compound	symmetry	system	theory	remark	result
Si substituting for Ni at the coincidence interface of Si-terminated NiSi2(111) with N-terminated TiN(111)	-	one antisite atom per 0.88 nm², matched at 7:12 surface cells, rotated by 10.9°, TiN strained by -2.8% and -2.8%	r2SCAN	not checked against measurements; an idealized interface, with no sites tried inside the TiN; the conductor would break within itself first; the fracture surfaces are metastable	surface segregation energy of an antisite defect in bulk NiSi₂ to the NiSi₂ fracture surface, negative if bound -3.22 eV
silicon nitride wet-etch step in which H2O cleaves the Si-N bond of the model cluster SiF₃-N(SiH₃)₂ in aqueous solution	-	in pure water, 4 extra waters treated explicitly, associative pathway other than the most favorable one found	ωB97M-V/SMD//B3LYP-D4	this method missed its lab check; ωB97M-V's Si-N barriers are far below those from measured etch rates	free energy of activation ΔG_act (25 °C, max. rise from reactants or any prior minimum) 33.5 kJ mol⁻¹
Si-I	-	In_{Si}-Sn_{Si}, N↑ − N↓ equivalent to 1 μB at q = 0 and 0 μB at q = -1	HSE06	the pair isn't bound at some charges; such values missed their lab check	PL FWHM (0 K, electron capture, initial charge 0) 0.14 eV; 0 K emission peak width (FWHM) for capture of a VBM hole by the -1 charge state 0.12 eV
Ti–O bond-breaking reaction between HF₂⁻ and TiF₃-OSi(OH)₃ (titanium silicate in the cluster approximation) under aqueous conditions	-	with 3 extra explicit water molecules and 1 M etchant, route where the new group first attaches to the metal	ωB97M-V/SMD//B3LYP-D4	this method missed its lab check; the change with temperature is unreliable; the metal has fewer neighbors than in many solids, so may react far more easily than its film; the metal may hold too few waters; ωB97M-V's barriers on metals are below measured ones; forms with a further bridge, which can be much lower, were left out	free energy of activation ΔG_act (80 °C, max. rise from reactants or any prior minimum) 36.8 kJ mol⁻¹; log10(k_Eyring/s⁻¹) per bond at 80 °C with 1 mol/L etchant 7.4
bare monoclinic HfO2(-111)	-	surface O atom (bonded to 2 Hf, and to Si of the adsorbate; level with the adsorbate-free surface's top heavy atom) beside intact adsorbed SiH4, coverage 0.76 per nm²	PBEsol ΔSCF on r²SCAN+rVV10 geometries	its lab check passed, but had no case like this; at best metastable, as a reacted form is lower	EB(O 1s) (adsorbate-free surface E_vac = 0, calibrated to one experimental line) 535.52 eV; oxygen 1s core-electron binding energy shift (ΔCEBE) from the same level in the substrate -0.13 eV
amorphous InGaO_x (In/Ga = 1/5)	-	O atom (bonded to 2 Ga; 3.91 Å from the defect) at an O vacancy holding two H (charge +2; as one H on metal and a hydroxyl; the missing O was bonded to 3 Ga; nearest metals Ga at 1.8 Å, Ga at 2.1 Å, Ga at 2.1 Å, Ga at 3.1 Å and Ga at 3.6 Å)	r2SCAN	not checked against measurements; a learned potential made the glass; without the cell's charged background, about 0.2 eV higher per unit of positive charge; with the core hole its sign may differ	initial-state oxygen 1s core-electron binding energy minus its mean value in the film without defects -0.36 eV; initial-state ΔBE(O 1s) vs. the same atom without the defect 0.04 eV
amorphous InGaO_x (In/Ga = 2/1)	-	O atom (bonded to 1 In and 2 Ga; 3.69 Å from the defect) at interstitial H (charge -1; as a hydroxyl; nearest metals In at 2.6 Å, In at 2.8 Å, In at 2.8 Å, In at 2.8 Å and Ga at 2.8 Å)	HSE06 on r²SCAN geometries	such values missed their lab check; a learned potential made the glass; metals trap two of the electrons, and in HSE06 such forms are almost never as stable as charge +1; includes a lasting rearrangement of the glass	¹⁷O quadrupolar coupling constant C_Q 6.07 MHz
cubic Y2O3	Ia-3	Sb on Y's site, on the Y site with 6 O neighbours at a mean 2.28 Å, net spin 0 μB at charge +2 and 1 μB at charge +1	r2SCAN	one charge is never the lowest (negative U); such barriers missed their lab check, and real ones can be far lower	Marcus-theory energy barrier to electron capture, initial charge +2 0.04 eV
Y-doped tetragonal (P42/nmc) HfO₂ with Y on 12.5% of cation sites and compensating vacancies on 3.12% of O sites	-	epitaxial constraint: polar phase (111), biaxial strain 0%, orientation of lowest energy for this phase, 1 SQS, Hf₂₈Y₄O₆₂	LDA	the same calculation in r2SCAN+rVV10 missed its lab check; the tetragonal cell is distorted, and is tetragonal only on average	energy relative to the polar orthorhombic Pca2_1 film -18.5 meV per formula unit
α-Al2O3	R-3c	Ge on Al's site next to Zr on Al's site, charge +1, spin 1/2, about C3 symmetry, nucleus: Al with 6 O at 1.82 to 2.06 Å, 2.92 Å from the atom with the most spin, mean of 3 alike	HSE06	this charge is never the stable one; the isotropic part lacks core polarization	isotropic ²⁷Al HFCC -4.16 MHz; b(²⁷Al) = (A∥ − A_iso)/2 0.49 MHz
interstitial O near the interface of amorphous HfO2 on amorphous InGaZnO4	-	0.7 Å into the amorphous InGaZnO4 from interface 2, bonded to 1 Hf + 1 In + 1 O at charge +1, bonded to 2 Hf + 1 In at charge -2	r2SCAN	one site in one model; the defect moves or rebonds away from this site; the same calculation in HSE06 missed its lab check	defect effective U parameter centered on charge state -1 -0.32 eV
rutile TiO₂ with 1 Ti replaced by Sr and 1 oxygen vacancy in a supercell of 12 formula units	-	energetically most favorable arrangement found, stress-free (P1), referred to the ideal rutile cell with a ≤ b	PBEsol	not checked against measurements; the rutile cell is probably only metastable; the rutile cell is partly reconstructed; the rutile cell can't hold a distortion that may lower it; the cell is polar, so this may be a frozen ferroelectric's response; undoped rutile TiO2 comes out much too soft; includes local shifts around the defects	ionic polarisation using formal charges 54.0 μC/cm2